Computed values

r2SCAN run on Sc6TeO12 (R-3) finished: bulk modulus B = 113 GPa